cubic Co₂ZnSn (Fm-3m, cubic), ε_biax = +2.4% in the (110) plane, all other strains zero; rMGGAC; calculated energy band gap: 0.0 eV
cubic ScPtBi (F-43m, cubic); revM06; calculated energy band gap: 0.4 eV
tetragonal Mg₂Sc₂Ni (I4/mmm, tetragonal); rSCAN; calculated energy band gap: 0.0 eV
tetragonal ScAl₄P₅ (I-4, tetragonal), same cell size and shape as ScAl₄As₅; HSE06; calculated energy band gap: 2.6 eV